## Zr3IrAu2Al3 (P-62m)
r2SCAN results
average Bader charge of Zr: 1.69 e
average Bader charge of Ir: -4.16 e
average Bader charge of Au: -2.89 e
average Bader charge of Al: 1.63 e

## C6H13Cl2NO2PtS (P-1)
r2SCAN+rVV10 results
average Bader charge of Cl: -0.53 e